Simulation summary

When C6H2B2Cl2S4 (space group P-1, triclinic) is calculated with r2SCAN+D3(BJ), the formation energy per atom is -0.32 eV atom⁻¹.

When In5As3S3 (space group Pmm2, orthorhombic) (+1.2% biaxial strain in the (010) plane) is calculated with DFT-HSE06, the maximum distance from S to its first-shell neighbors is 2.570 angstrom and the out-of-plane strain ε_⊥ for the (010) orientation is -0.507 %.

When C7H8N4S (space group P21, monoclinic) (at 2 GPa) is calculated with r2SCAN+D3(BJ) (remark: doubtful: the cell isn't fully relaxed), the calculated lowest direct band-gap energy E_dir is 2.741 eV.

When Rh4CuAl5 (space group P4/mmm, tetragonal) (+2.4% biaxial strain in the (001) plane) is calculated with HSEsol (remark: doubtful), the N(E) within ~0.2 eV of E_F is 0.174 states/eV per atom.

We ran DFT-r2SCAN on ScCuHfSe4 (space group Imma, orthorhombic) and found that its V/N is 23.1 A^3/atom.

When TiPtGe (space group P4/nmm, tetragonal) (+2.25% biaxial strain in the (001) plane) is calculated with SCAN, the N(E) within ~0.2 eV of E_F is 0.397 states/eV per atom.

When FePt2Ag (space group P4/mmm, tetragonal) (on the lattice of FePt2Zn) is calculated with PBEsol+DMFT, the largest paramagnetic-state d-shell local moment at long times is 2.569 μ_B and the maximum instantaneous local moment of a d shell is 2.808 μ_B.

When CaNi2Pd2Pb6 (space group Amm2) is calculated with DFT-PBEsol, the lowest zone-centre optic mode frequency (negative when imaginary) is 33.30 1/cm.

When C8H7BrS2 (space group P-1, triclinic) is calculated with r2SCAN+D3(BJ), the effective mass of electrons is 2.84 m_0.

We ran MS2 on PtPd2NiGe4 (space group Pm, monoclinic) (+3% uniaxial strain along [001]) and found that its N(E) within ~0.2 eV of E_F is 0.322 states/eV per atom.

We ran rigid-ion Morse (force field) on ilmenite-type ZnSiO3 (space group R-3, rhombohedral) (+3.6% uniaxial strain along [0001], other dimensions held) and found that its strain energy E_s is 12.89 meV/atom and its σ (uniaxial, tension positive) is 12.19 GPa.

We ran DFT-PBEsol on LiTmNiSn (space group F-43m, cubic) and found that its N(E) within ~0.2 eV of E_F is 2.401 states/eV per atom, its ⟨v_F⟩ is 0.670 10⁵ m/s, its spin polarisation in the vicinity of the Fermi level is -86.03 % and its largest local magnetic moment (spin contribution) is 1.464 μ_B.